DFT results

1. Cu2ZnSiTeS3 (space group Cm), Zn vacancy, in the growth that favours it most: r²SCAN with HSE06 band edges defect formation energy with EF halfway between the VBM and CBM 0.27 eV